Calculated properties

## Ta at the Σ11 (332)[1-10] symmetric tilt grain boundary in bcc Mo, one solute atom per 0.93 nm²
r2SCAN results
remark: not checked against measurements
surface binding energy of the solute relative to a substitutional site in bulk Mo, negative for binding, for the site inherited from the cleaved boundary: 0.18 eV